DFT results

- single gas-phase pair of neutral Os atoms, lowest state identified, spin-unrestricted SCF: scalar-relativistic PBE0 (remark: unlike r2SCAN's) number of unpaired electrons (nα − nβ) at r = 0.9 Å 4
- Hf substituting for Zr at the 180° domain wall on (100) in ferroelectric orthorhombic (Pca2_1) Hf0.5Zr0.5O2, with the tetragonal pattern reversed and the polar layers in register, cations ordered in planes that alternate along c, charge 0, defect at (0.5, 0, 0.5) of the non-polar parent's cell, one defect per 51 Å² of wall: r2SCAN+rVV10 (remark: not checked against measurements) defect–wall interaction energy, with attraction counted as positive 0.005 eV, abs(ΔE) between the two domains 0.000 eV
- amorphous Ga-Zn mixed oxide with a molar Ga-to-Zn ratio of 2:1, O atom (bonded to 2 Ga and 2 Zn; to 2 Ga and 1 Zn without the defect; 2.89 Å from the defect) at an O vacancy holding one H (charge -1; as H on metal; the missing O was bonded to 3 Ga; nearest metals Ga at 1.8 Å, Ga at 2.4 Å, Ga at 2.5 Å, Ga at 2.6 Å and Zn at 3.0 Å): r2SCAN (remark: not checked against measurements; a learned potential made the glass; metals trap two of the electrons, and in HSE06 such forms are almost never as stable as charge +1; without the cell's charged background, about 0.2 eV higher per unit of positive charge; with the core hole its sign may differ) initial-state O 1s core-level binding energy shift relative to the O average in the defect-free film 0.47 eV, initial-state chemical shift of the O 1s XPS binding energy from the same atom's defect-free value 0.15 eV
- transfer of one hydrogen atom from NH3* to the surface, leaving NH2*, on Rh(111) initially covered with 1.9 Cp rings/nm², lateral cell area: 1.57 nm²: harmonic transition-state theory on rev-vdW-DF2 (remark: this method missed its lab check on clean surfaces' barriers) log10(kf/s⁻¹) at 200 °C 1.8, log10(kf/s⁻¹) at 300 °C 3.7, log10(kf/s⁻¹) at 400 °C 5.1, lg(k_rev/s⁻¹) at 300 °C, site-normalised, unit coverages 4.2, log10 of the reactive sticking coefficient at 300 °C, neglecting site blocking by the layer -4.5
- Si3≡Si• center with its central Si replaced by B near the interface between HfO2 and Si(001), in the silicon, 0.6 Å away from interface 1 with HfO2, top (001) face: r2SCAN (remark: one site in one model; the same calculation in HSE06 missed its lab check) 0/-1 trap level above the silicon valence band edge 0.56 eV
- the gas-phase reaction Ta(iBu)Cl4 → TaHCl4 + Me2C=CH2: PBE0-D3(BJ) modulus of the imaginary harmonic frequency of the transition structure 305 1/cm, transition-state C-H bond length (bond being broken) 1.758 Å, transition-state Ta-C bond length (bond being broken) 2.385 Å, internuclear distance of the partially formed Ta-H bond in the activated complex 1.793 Å
- LaF3(0001), reaction La* + F* + CH3COOH(g) → La(CH3COO)* + HF(g) at a top La atom (originally bonded to 9 F), A = 1.33 nm² per surface cell: RPBE//r2SCAN+rVV10 (remark: not checked against measurements) ΔE_uptake of the ligand 0.42 eV
- reaction Ta((CH3)3CN)(N(CH3)2)2N* → Ta((CH3)3CN)(N(CH3)2)N* + N(CH3)2* on N-terminated ε-TaN(10-11): r2SCAN+rVV10//rev-vdW-DF2 (remark: the same calculation in rev-vdW-DF2 missed its lab check) intrinsic activation energy of the surface step, from the adsorbed reactant 0.31 eV
- oxygen vacancy (V_O) in the vicinity of the Al2O3/GaN(0001) interface, amorphous Al2O3 on GaN(0001) (Ga face), interface no. 1, 2.7 Å from the interface into the Al2O3, site with 3 Al nearest neighbours: HSE06 (remark: one site in one model; one charge is only metastable; includes a wider rearrangement of the stack; the carrier is trapped on other atoms nearby; not converged with the cell's size; a lower structure may be missing; this method missed its lab check; includes rebonding) defect level above the GaN VBM for a change of charge from +1 to +2 with atoms frozen in the initial-state geometry 1.51 eV, relaxation energy after the vertical transition from charge +1 to +2 2.50 eV, ΔQ = (Σ mi ΔR_i²)^½ between charge states +2 and +1 10.0 amu^½ Å
- gas-phase reaction Mg(acac)2(NMe3) → Mg(acac)2 + NMe3, acac: acetylacetonato: r2SCAN-D4//PBE0-D3(BJ) (remark: not checked against measurements) BDE at 298 K 64.3 kJ/mol
- gas-phase reaction Hf(NMe2)3(OPh) → Hf(NMe2)3 + OPh: a collision-limit estimate on r2SCAN-D4//PBE0-D3(BJ) (remark: not checked against measurements) common logarithm of an upper bound on the high-pressure-limit rate constant in s⁻¹ at 200 °C -28.0, common logarithm of an upper bound on the high-pressure-limit rate constant in s⁻¹ at 300 °C -19.7, common logarithm of an upper bound on the high-pressure-limit rate constant in s⁻¹ at 400 °C -13.9
- polar o-phase (Pca21) Hf0.5Zr0.5O2(001) capacitor with SrO-terminated SrVO3(001) top and bottom electrodes shorted together, 8 cation planes thick, ordered alloy, cubic perovskite SrVO3 strained to fit the film, abrupt single-domain model, polarization counted from cubic fluorite: PBEsol with a finer k-mesh on r2SCAN+rVV10 geometries (remark: the same calculation in HSE06 missed its lab check; the electrode is strained by up to 6.8%; sensitive to spin) electron injection barrier at the electrode from which the polarization points away 1.46 eV, conduction-band offset from the electrode Fermi level (P toward the interface) 1.83 eV, p-type SBH (polarization away from the interface) 2.59 eV, Φp (P pointing toward the interface) 2.22 eV